* L12 ZrRh3 (space group Pm-3m): DFT (r2SCAN) bulk modulus 230 GPa
* FeV2O4 (space group Fd-3m): B3LYP bulk modulus 176 GPa
* orthorhombic aluminum tungstate: PBE0 bulk modulus 68 GPa
* PbFeO(BO3) (space group Pnma): LAK bulk modulus 78 GPa